Simulation summary

formula & space group & system & functional & remark & γ$_{surf}$ [J m⁻²] \\
\hline
Li$_{2}$EuGeS$_{4}$(001) slab & I$\bar{4}$2m & - & r²SCAN & - & 0.59 \\
intermetallic Zr$_{4}$Al$_{5}$(101) slab & I4/mmm & - & r²SCAN & - & 1.81 \\
Ti$_{5}$Si$_{3}$N(10$\bar{1}$0) slab & P6$_{3}$/mcm & - & r²SCAN & - & 2.27 \\
KLaTa$_{2}$O$_{7}$ (potassium lanthanum tantalum oxide) & Amm2 & (011) slab & r²SCAN & - & 0.82 \\
La2CoMnO6 & C2/m & (121) surface & r²SCAN & - & 1.35 \\
La$_{4}$SiO$_{2}$(10$\bar{1}$4) slab & R$\bar{3}$m & - & r²SCAN & - & 0.54 \\
CaZn$_{3}$O$_{4}$ (calcium zinc oxide) & Cm & (010) slab & r²SCAN & - & 0.77 \\
BaCu$_{2}$SiS$_{4}$(010) slab & I222 & - & r²SCAN & - & 0.29 \\
AsIO$_{5}$(010) slab & Cc & - & r²SCAN & - & 0.48 \\
ScHf$_{5}$Si$_{4}$ (scandium hafnium silicide) & Amm2 & (102) slab & r²SCAN & - & 2.09 \\
HfTiZnN (hafnium titanium zinc nitride) & Cmcm & (010) slab & r²SCAN & - & 1.73 \\
Ra3TiTa4O15 & Pc & (001) surface & r²SCAN & may be polar & 0.93 \\
YWN$_{2}$ (yttrium tungsten nitride) & Pnma & (011) slab & r²SCAN & - & 2.03 \\
intermetallic LuCu$_{4}$In(331) slab & F$\bar{4}$3m & - & r²SCAN & - & 1.73 \\
defect chalcopyrite MnGa$_{2}$Se$_{4}$(101) slab & - & - & r²SCAN+rVV10 & may be polar & 0.66 \\
intermetallic Ru$_{5}$Rh$_{3}$(011) slab & Pmm2 & - & r²SCAN+rVV10 & - & 3.35 \\
Zn$_{3}$O(SO$_{4}$)$_{2}$(10$\bar{2}$) slab & P2$_{1}$/m & - & r²SCAN & - & 0.56 \\
Li3SbO4 & P2/c & (010) surface & r²SCAN+rVV10 & - & 1.14 \\
Sc$_{4}$O (scandium oxide) & Cmce & (041) slab & GGA-PBEsol & - & 1.25 \\
ordered MgSiSb$_{1.5}$P$_{0.5}$(201) slab & C2 & - & r²SCAN & may be polar & 0.70 \\
SrB$_{2}$O$_{4}$(001) slab & Pbcn & - & r²SCAN+rVV10 & - & 0.50 \\
intermetallic ScNi$_{4}$In(110) slab & F$\bar{4}$3m & spin-restricted & r²SCAN & - & 1.92 \\
Pb$_{2}$Te$_{3}$ (lead telluride) & C2/c & (11$\bar{3}$) slab & r²SCAN+rVV10 & - & 0.40 \\
Sc2ZnN & P63/mmc & (10-11) surface & r²SCAN & - & 1.27 \\